ferroelectric orthorhombic hafnium dioxide, silicon–scandium defect pair (Si_{Hf}–Sc_{Hf}), charge -2, spin 1/2, about C1 symmetry, nucleus: Hf with 7 O at 2.09 to 2.23 Å, 3.32 Å from the atom with the most spin by PBEsol on HSE06 geometries (remark: the electron may be partly the host's own; the isotropic part lacks core polarization) → ¹⁷⁷Hf isotropic hyperfine parameter a_iso 10.1 MHz, axial part (A∥ − A_iso)/2 of the ¹⁷⁷Hf hyperfine tensor 0.73 MHz
ordered Hf0.5Zr0.5O2 (Pc, No. 7), tungsten–nitrogen defect pair (W_{Hf}–N_{O}), polar orthorhombic phase, Hf and Zr in alternate (001) planes, charge -1, spin 1, on the O site with 2 Hf and 2 Zr at a mean 2.19 Å, about C1 symmetry, nucleus: Hf with 6 O at 2.06 to 2.24 Å and 1 N at 2.19 Å, 3.42 Å from the atom with the most spin by HSE06 hybrid DFT (remark: hardly checked against measurements for such a metal; the isotropic part lacks core polarization) → ¹⁷⁷Hf isotropic hyperfine parameter a_iso 13.7 MHz, axial part (A∥ − A_iso)/2 of the ¹⁷⁷Hf hyperfine tensor 0.53 MHz